ZnSnGe2O7 (C2), aluminum-on-tin substitution, 1/4 substitution by BEEF-vdW → computed width of the largest electronic gap close to EF 2.519 eV, computed electronic gap between occupied and empty levels 0.000 eV
Ga4NP2As (Pmm2), sulfur-on-arsenic substitution, 1/4 substitution by OFR2 → computed width of the largest electronic gap close to EF 0.318 eV, computed electronic gap between occupied and empty levels 0.000 eV
NaCaClBr2 (Cmcm), neutral sodium antisite on the calcium site, 30-atom supercell by HISS → computed width of the largest electronic gap close to EF 5.595 eV, net magnetic moment of the simulation cell (spin only) 1 μB, largest local spin magnetic moment μ_spin 0.158 μB
LiTlPb2O6 (lithium thallium lead oxide) (R3), indium-on-lead substitution (site 2 of 2), 1/8 substitution by HSE → computed width of the largest electronic gap close to EF 0.634 eV, computed electronic gap between occupied and empty levels 0.363 eV, net magnetic moment of the simulation cell (spin only) 1 μB, largest local spin magnetic moment μ_spin 0.206 μB